Calculated properties

When the recoil ejection of WF from the surface of (110) surface of tungsten, initially bare, with 7.1 fluorine atoms added per square nanometer (kick along the outward normal to the group WF as a whole with ligands that it shared with its neighbours, which has 10 W-W, 1 W-F and 1 F-W bonds to the surface and whose W lies 1.55 Å below the highest atom, 0.85 nm² cell at 0 K, one trajectory after a recoil of 11.99 eV) is calculated with r2SCAN molecular dynamics, the magnetic moment enclosed by the atom-centred spheres of the WF at a simulation time of 180.44 fs is 3.71 μB and the magnetic moment enclosed by the atom-centred spheres of the WF at a simulation time of 249.09 fs is 3.86 μB.